Simulation summary

Task: estimate the r2SCAN result for tetragonal Sn3CaBa (space group P4_2/mmc).
Answer: energy width ΔE of the hyperbolic window 0.00 eV and ⟨ε_2^inter⟩ (800–2500 nm) 24

Q: What does r2SCAN give for tetragonal PtYSi (space group I4_1md)?
A: The energy width ΔE of the hyperbolic window is 0.00 eV and the ⟨ε_2^inter⟩ (800–2500 nm) is 30.

Task: estimate the r2SCAN result for orthorhombic Mo5Nb3 (space group Imm2).
Answer: energy width ΔE of the hyperbolic window 0.00 eV and ⟨ε_2^inter⟩ (800–2500 nm) 44

Task: estimate the r2SCAN result for TbAl4 (space group Imma).
Answer: energy width ΔE of the hyperbolic window 0.00 eV and ⟨ε_2^inter⟩ (800–2500 nm) 54

Q: What does r2SCAN give for orthorhombic InZn2Ag7Sb2 (space group Cmmm)?
A: The energy width ΔE of the hyperbolic window is 0.00 eV and the ⟨ε_2^inter⟩ (800–2500 nm) is 55.

Task: estimate the r2SCAN result for SrLaAu4 (space group Immm).
Answer: energy width ΔE of the hyperbolic window 0.00 eV and ⟨ε_2^inter⟩ (800–2500 nm) 25

Q: What does r2SCAN give for tetragonal Zn5Cu3Sr2 (space group P-4m2)?
A: The energy width ΔE of the hyperbolic window is 0.00 eV and the ⟨ε_2^inter⟩ (800–2500 nm) is 47.

Q: What does r2SCAN give for orthorhombic In2AgBa3 (space group Cmmm)?
A: The energy width ΔE of the hyperbolic window is 0.00 eV and the ⟨ε_2^inter⟩ (800–2500 nm) is 28.

Task: estimate the r2SCAN result for LaPd6Pt6 (space group Immm).
Answer: energy width ΔE of the hyperbolic window 0.00 eV and ⟨ε_2^inter⟩ (800–2500 nm) 59

Q: What does r2SCAN give for tetragonal AuIrNb2 (space group P4/mmm)?
A: The energy width ΔE of the hyperbolic window is 0.00 eV and the ⟨ε_2^inter⟩ (800–2500 nm) is 43.

Q: What does r2SCAN give for rhombohedral Ga12Rh6Ba (space group R-3m)?
A: The energy width ΔE of the hyperbolic window is 0.00 eV and the ⟨ε_2^inter⟩ (800–2500 nm) is 34.

Task: estimate the r2SCAN result for orthorhombic Al5Cu6 (space group Cmmm).
Answer: energy width ΔE of the hyperbolic window 0.00 eV and ⟨ε_2^inter⟩ (800–2500 nm) 38

Task: estimate the r2SCAN result for tetragonal Pd3IrSc2Ge4 (space group P-4m2).
Answer: energy width ΔE of the hyperbolic window 0.00 eV and ⟨ε_2^inter⟩ (800–2500 nm) 31

Q: What does r2SCAN give for rhombohedral ZnIr4Sc3 (space group R-3m)?
A: The energy width ΔE of the hyperbolic window is 0.00 eV and the ⟨ε_2^inter⟩ (800–2500 nm) is 26.

Q: What does r2SCAN give for tetragonal In2PtNiMg2Li2 (space group P-4m2)?
A: The energy width ΔE of the hyperbolic window is 0.00 eV and the ⟨ε_2^inter⟩ (800–2500 nm) is 16.

Q: What does r2SCAN give for monoclinic Cu2IrMg8 (space group C2/m)?
A: The energy width ΔE of the hyperbolic window is 0.00 eV and the ⟨ε_2^inter⟩ (800–2500 nm) is 48.